DFT results

Task: estimate the HSE06 result for V$_9$W$_4$ in R$\bar{3}$m, #166.
Answer: net moment 0.11 μB per atom